Computed values

Re (P6₃/mmc, No. 194), N–vacancy complex, equilibrium vacancies, 1 bar NH₃ + 1 bar H₂, compound formation excluded by PBEsol on rescaled r²SCAN geometries (remark: not checked against measurements) → log10 of the nitrogen solubility (atoms per host atom) at 100 °C -43.6, log10 of the nitrogen solubility (atoms per host atom) at 400 °C -23.3, log10 of the nitrogen solubility (atoms per host atom) at 800 °C -13.7
CoSi (P2₁3, No. 198), Nᵢ, in equilibrium with N₂ at 1 bar, compound phases excluded by PBEsol on rescaled r²SCAN geometries (remark: not checked against measurements) → log10 of the nitrogen solubility (atoms per host atom) at 100 °C -41.5, log10 of the nitrogen solubility (atoms per host atom) at 400 °C -25.0, log10 of the nitrogen solubility (atoms per host atom) at 800 °C -17.3